First-principles data

polar o-phase (Pca21) ZrO₂ (100) film with 6 layers of metal ions and vacuum on both sides, c-axis polarization, 1 NH₃ added to each side of the slab, in-plane cell area 26 Å² by HSE06 on r2SCAN+rVV10 geometries (remark: not checked against measurements; sensitive to the arrangement of H; the k-mesh can miss a band edge) => χ (bulk CBM, two-surface average) 1.93 eV
a free-standing (010) film of 6 cation layers cut from brookite (Pbca) TiO2, indexed on a 9.2 × 5.4 × 5.1 Å cell, bare by one-shot HSE06 on r2SCAN+rVV10 orbitals and geometries (remark: not checked against measurements; one-shot gaps come out too wide in this compound; the k-mesh can miss a band edge) => χ (bulk CBM, two-surface average) 3.90 eV
polar o-phase (Pca21) HfO₂ (111) film with 2 layers of metal ions and vacuum on both sides, P ∥ c, OH⁻(ads) on the P+ face and H⁺(ads) on the P− face, 1 of each per 45 Å² cell by HSE06 on r2SCAN+rVV10 geometries (remark: not checked against measurements; sensitive to the arrangement of H; the k-mesh can miss a band edge) => depth of the bulk conduction band minimum below the vacuum level of the positive polar face 1.96 eV, EA (bulk band edge, negative polar face) 1.13 eV
unsupported 5-cation-layer Hf₀.₅Zr₀.₅O₂ (1̄11) slab cleaved from the monoclinic P21/c phase, alternating Hf and Zr planes, 3 H₂O adsorbed per 44 Å² cell on each surface by r2SCAN+rVV10 (remark: not checked against measurements; sensitive to the arrangement of H; the k-mesh can miss a band edge) => χ (bulk CBM, two-surface average) 1.88 eV